Calculated properties

According to LDA, TiFe<sub>4</sub>S<sub>4</sub> (I4/m) has a density of states within about 0.4 eV of the Fermi energy of 0.946 states/eV per atom, a near-E<sub>F</sub> spin polarization of -33.81 % and a largest atomic spin magnetic moment of 2.584 μB.
According to GGA-PBEsol, Pt10SnGe (P-1) has a density of states within about 0.4 eV of the Fermi energy of 0.806 states/eV per atom, a G<sub>H</sub> of 37.45 GPa, an E<sub>VRH</sub> of 106.9 GPa, a maximum phonon frequency at Γ (simulation cell) of 194.8 cm-1, a ΔE<sub>mix</sub> vs. C2/m Pt<sub>5</sub>Ge and C2/m Pt<sub>5</sub>Sn of 13.05 meV/atom and a Poisson's ratio (Hill) of 0.427.
At the HSE level, La<sub>4</sub>Ni<sub>2</sub>Zn<sub>2</sub>BC (I4/mmm) shows a density of states within about 0.4 eV of the Fermi energy of 0.591 states/eV per atom and a maximum phonon frequency at Γ (simulation cell) of 731.1 cm-1.
At the HSE06+D3(BJ) level, Zr<sub>2</sub>Pt<sub>2</sub>Se<sub>7</sub>Te (P3m1) (+1.5% [1-100] uniaxial strain, lateral dimensions fixed) shows a density of states within about 0.4 eV of the Fermi energy of 0.164 states/eV per atom, an energy difference ΔE with respect to the unstrained lattice of 2.321 meV/atom and an axial stress under uniaxial loading (tensile positive) of 2.231 GPa.